Simulation summary

DFT-r2SCAN run on B1 indium monoarsenide finished: near-Fermi-level density of states (DOS, window half-width ≈ 0.2 eV) = 0.543 states/eV per atom, average vF = 7.956 10⁵ m/s
DFT (LDA) run on cubic Ir2 Si1 (Fm-3m) finished: near-Fermi-level density of states (DOS, window half-width ≈ 0.2 eV) = 0.800 states/eV per atom, average vF = 6.749 10⁵ m/s, G_VRH = 77.20 GPa, modulus of elasticity (Hill average) = 212.6 GPa, elastic tensor component C11 = 492.6 GPa, elastic tensor component C12 = 186.3 GPa
DFT-r2SCAN run on tetragonal Al1 In2 Ti3 (P4/mmm), keeping the Sc3In2Al lattice finished: near-Fermi-level density of states (DOS, window half-width ≈ 0.2 eV) = 0.927 states/eV per atom, intraband plasma frequency ωp (isotropic average) = 3.279 eV, ħω_p,ab = 3.791 eV, orientationally averaged ρλ figure of merit = 15.51 10⁻¹⁶ Ω m², basal-plane ρλ = 11.57 10⁻¹⁶ Ω m², ρ0 × λ (∥ c) = 48.64 10⁻¹⁶ Ω m²
DFT-HSE06 run on monoclinic Hf1 Ta4 (C2/m) finished: near-Fermi-level density of states (DOS, window half-width ≈ 0.2 eV) = 1.055 states/eV per atom
DFT-PBEsol run on Hf3BN2 (Immm), -1.5% biaxial strain in the (001) plane finished: near-Fermi-level density of states (DOS, window half-width ≈ 0.2 eV) = 0.247 states/eV per atom, energy relative to the unstrained structure = 9.330 meV/atom, half-trace of the in-plane stress tensor (compression negative) = -8.383 GPa
r²SCAN+rVV10 run on rhombohedral Au1 Sn2 (R-3m) finished: near-Fermi-level density of states (DOS, window half-width ≈ 0.2 eV) = 0.373 states/eV per atom, average vF = 10.55 10⁵ m/s, intraband plasma frequency ωp (isotropic average) = 7.416 eV, ħω_p,ab = 7.913 eV, c-axis Drude plasma frequency = 6.304 eV, orientationally averaged ρλ figure of merit = 11.19 10⁻¹⁶ Ω m²
vdW-DF2 run on LaYCu2Ga2 (P-3m1), on the lattice of LaYCu2Si2 finished: near-Fermi-level density of states (DOS, window half-width ≈ 0.2 eV) = 0.932 states/eV per atom
DFT-HSE06 run on monoclinic Ag5 Au2 (C2/m) finished: near-Fermi-level density of states (DOS, window half-width ≈ 0.2 eV) = 0.214 states/eV per atom
r²SCAN+SOC run on orthorhombic Al3 Au1 Cu2 Sc2 Zr1 (Amm2) finished: near-Fermi-level density of states (DOS, window half-width ≈ 0.2 eV) = 0.615 states/eV per atom
DFT-PBEsol run on trigonal Pt1 Te4 Ti1 (P-3m1) finished: near-Fermi-level density of states (DOS, window half-width ≈ 0.2 eV) = 0.437 states/eV per atom
BEEF-vdW run on hexagonal Nb1 Ru7 (P-6m2) finished: near-Fermi-level density of states (DOS, window half-width ≈ 0.2 eV) = 0.947 states/eV per atom
DFT-PBEsol run on tetragonal Hf5 Pt3 (P-4m2), +2% strain applied along the [001] axis finished: near-Fermi-level density of states (DOS, window half-width ≈ 0.2 eV) = 0.715 states/eV per atom, energy relative to the unstrained structure = 6.820 meV/atom, uniaxial stress (+ tensile, − compressive) = 5.678 GPa
rVV10 run on L12 CrPd3 (Pm-3m) (remark: not the ground state) finished: near-Fermi-level density of states (DOS, window half-width ≈ 0.2 eV) = 1.446 states/eV per atom, average vF = 2.371 10⁵ m/s, DOS spin polarization near EF = 54.57 %, largest atomic spin magnetic moment = 2.937 μ_B
DFT-r2SCAN run on BaScSn (P4/nmm) finished: near-Fermi-level density of states (DOS, window half-width ≈ 0.2 eV) = 1.167 states/eV per atom, intraband plasma frequency ωp (isotropic average) = 2.365 eV, ħω_p,ab = 2.317 eV, c-axis Drude plasma frequency = 2.458 eV, orientationally averaged ρλ figure of merit = 22.99 10⁻¹⁶ Ω m², basal-plane ρλ = 22.28 10⁻¹⁶ Ω m²
DFT-HSE06 run on tetragonal Nb2 V1 Zn1 (P4/mmm) finished: near-Fermi-level density of states (DOS, window half-width ≈ 0.2 eV) = 0.684 states/eV per atom, average vF = 3.743 10⁵ m/s
DFT-PBEsol run on Be2Pb2BiSb3 (C2) finished: near-Fermi-level density of states (DOS, window half-width ≈ 0.2 eV) = 0.165 states/eV per atom
rVV10 run on WFe4 (I4/mmm) finished: near-Fermi-level density of states (DOS, window half-width ≈ 0.2 eV) = 0.715 states/eV per atom, DOS spin polarization near EF = 14.76 %, largest atomic spin magnetic moment = 2.468 μ_B
DFT-HSE06 run on tetragonal Ca1 Cu1 Ge1 Si2 (I4mm) finished: near-Fermi-level density of states (DOS, window half-width ≈ 0.2 eV) = 0.171 states/eV per atom
r²SCAN+SOC run on MnP-type palladium monosilicide, (001) plane strained biaxially by -2% finished: near-Fermi-level density of states (DOS, window half-width ≈ 0.2 eV) = 0.268 states/eV per atom, energy relative to the unstrained structure = 8.557 meV/atom, half-trace of the in-plane stress tensor (compression negative) = -4.714 GPa
GAM run on orthorhombic Hf1 Mo1 N4 Zr2 (Pmmm) finished: near-Fermi-level density of states (DOS, window half-width ≈ 0.2 eV) = 0.378 states/eV per atom
DFT-r2SCAN run on orthorhombic As1 Hg1 Sb1 Sn1 (I2_12_12_1) finished: near-Fermi-level density of states (DOS, window half-width ≈ 0.2 eV) = 0.051 states/eV per atom
DFT-PBEsol run on monoclinic C3 Si3 Sn2 (Pm) finished: near-Fermi-level density of states (DOS, window half-width ≈ 0.2 eV) = 0.192 states/eV per atom
DFT-HSE06 run on tetragonal Ag2 Ga2 Sr1 (I4/mmm) finished: near-Fermi-level density of states (DOS, window half-width ≈ 0.2 eV) = 0.318 states/eV per atom
r²SCAN+SOC run on cubic Ir1 Pd7 (Fm-3m) (remark: doubtful) finished: near-Fermi-level density of states (DOS, window half-width ≈ 0.2 eV) = 1.588 states/eV per atom
DFT-PBEsol run on B11 TiAg, strained +2.4% in shear between [100] and [001] finished: near-Fermi-level density of states (DOS, window half-width ≈ 0.2 eV) = 0.466 states/eV per atom, average vF = 3.852 10⁵ m/s, energy relative to the unstrained structure = 1.988 meV/atom, τ_shear = 1.597 GPa
DFT (LDA) run on cubic Au1 Mo1 Zr2 (Fm-3m), (001) biaxial strain, ε∥ = +3%, ε⊥ = 0 finished: near-Fermi-level density of states (DOS, window half-width ≈ 0.2 eV) = 0.839 states/eV per atom, average vF = 3.787 10⁵ m/s
DFT-r2SCAN run on tetragonal Ge2 Ni2 Y1 (I4/mmm) finished: near-Fermi-level density of states (DOS, window half-width ≈ 0.2 eV) = 0.634 states/eV per atom, intraband plasma frequency ωp (isotropic average) = 4.862 eV, ħω_p,ab = 4.432 eV, c-axis Drude plasma frequency = 5.625 eV, orientationally averaged ρλ figure of merit = 11.43 10⁻¹⁶ Ω m², basal-plane ρλ = 12.48 10⁻¹⁶ Ω m²
HSEsol run on tetragonal Ga1 In1 Te2 (P4/mmm), at p = 3 GPa finished: near-Fermi-level density of states (DOS, window half-width ≈ 0.2 eV) = 0.368 states/eV per atom
HSE06+D3(BJ) run on Ge3S3SeTe2 (P31m) finished: near-Fermi-level density of states (DOS, window half-width ≈ 0.2 eV) = 0.318 states/eV per atom
DFT-PBEsol run on BaSrGa2Sn2 (P4mm), on the lattice of BaSrGa2Al2 finished: near-Fermi-level density of states (DOS, window half-width ≈ 0.2 eV) = 0.681 states/eV per atom, intraband plasma frequency ωp (isotropic average) = 4.211 eV, ħω_p,ab = 4.902 eV, c-axis Drude plasma frequency = 2.266 eV, orientationally averaged ρλ figure of merit = 16.17 10⁻¹⁶ Ω m², basal-plane ρλ = 12.73 10⁻¹⁶ Ω m²
HSE03 run on GeSn6C (P3m1), +2.4% biaxial strain in the (0001) plane finished: near-Fermi-level density of states (DOS, window half-width ≈ 0.2 eV) = 0.220 states/eV per atom, energy relative to the unstrained structure = 10.24 meV/atom, half-trace of the in-plane stress tensor (compression negative) = 2.272 GPa
DFT-PBEsol run on tetragonal Al1 Cu1 Zn2 (I-4m2) finished: near-Fermi-level density of states (DOS, window half-width ≈ 0.2 eV) = 0.318 states/eV per atom, average vF = 11.01 10⁵ m/s, intraband plasma frequency ωp (isotropic average) = 9.278 eV, ħω_p,ab = 9.450 eV, c-axis Drude plasma frequency = 8.924 eV, orientationally averaged ρλ figure of merit = 6.988 10⁻¹⁶ Ω m²